Within HSE06 ΔSCF, an O atom (bonded to 1 Al at 1.78 Å and 2 Ga at 1.87 to 2.08 Å; 2.1 Å from the defect's centre; 0.4 Å into the amorphous Al2O3 from the interface) at a Ga dangling bond (backed by two As and one O) (charge -1; 0.1 Å into the GaAs from the interface) in a stack of Al2O3 film on the Ga-terminated GaAs(001) substrate (remark: atoms' shifts narrowly missed their lab check; one small model of the interface) is found to have a core-level O 1s binding-energy shift (relative to the same atom without the defect) of -1.08 eV.